First-principles data

| compound | symmetry | system | method | result |
|---|---|---|---|---|
| SiGeO₄(010) surface | #65 | t_film = 9.2 Å | GGA-PBEsol | ionization potential 7.6 eV |
| ZnSnGe₂O₇ | #5 | Al incorporated on the Sn sublattice, 1 out of 4 | r²SCAN | total spin moment ms of the cell 1 μB; maximum spin magnetic moment on a single atom 0.120 μB |
| TaMo₆(11-20) surface | #148 | t_film = 5.9 Å | r2SCAN+SOC | density of states N(E) averaged over approximately EF ± 0.2 eV 1.117 states/eV per atom |
| RhPt₂Zn | #166 | - | vdW-DF-cx | net spin moment 0.1 μB/atom |
| ZnSnBi2 | I-42d | (110) surface, 9.1 Å film | r²SCAN | ionization potential 4.3 eV |
| Na₃H₂I(010) surface | #71 | t_film = 9.4 Å | HISS | calculated E_gap 5.0 eV |
| Zr2Al2Si2C5 | R-3m | neutral Si-on-Zr antisite, 33-atom cell | r²SCAN | density of states N(E) averaged over approximately EF ± 0.4 eV 0.145 states/eV per atom |
| TiNb₃Ga₂ | - | (010)-oriented slab, about 13 Å thick, orientation given in the ordered crystal's axes, with indium in place of the outermost gallium | r²SCAN | density of states N(E) averaged over approximately EF ± 0.2 eV 0.876 states/eV per atom |
| K2Mo3As3 | P-6m2 | - | HSE12s | density of states N(E) averaged over approximately EF ± 0.4 eV 0.331 states/eV per atom |
| Cd5S3Te2 | R3m | - | PET-MAD-S 1.6 (machine-learned potential) | cell volume per atom 29 Å³/atom |
| BaGa₂Te₄ | #66 | - | r²SCAN | heat of formation -1.0 eV/atom |
| Ni₅Cu₃In₄ | #156 | Sn incorporated on the In sublattice (next to 3 Cu, 3 In and 8 Ni), 1 out of 12 | GGA-PBEsol | substitutional energy -0.2 eV |